DFT results

cubic cobalt monosilicide (CoSi) (P2$_1$3), Cl at a vacancy trap on the Co sublattice, Cl next to 5 Si and 2 Co by RPBE on rescaled r2SCAN geometries (remark: not checked against measurements; the small cell strains the interstitial, raising its energy) -> E$_b$ of interstitial Cl to the vacancy (no ZPE, E$_b$ > 0 for attraction) 3.46 eV, Cl–vacancy binding energy (relative to interstitial Cl, positive for attraction, with r2SCAN ZPE correction) 3.49 eV
Pd2Si (P-62m), Cl trapped at a vacancy of Si, the lowest of the inequivalent Si sites, Cl next to 9 Pd by RPBE on rescaled r2SCAN geometries (remark: not checked against measurements) -> E$_b$ of interstitial Cl to the vacancy (no ZPE, E$_b$ > 0 for attraction) 2.03 eV, Cl–vacancy binding energy (relative to interstitial Cl, positive for attraction, with r2SCAN ZPE correction) 2.03 eV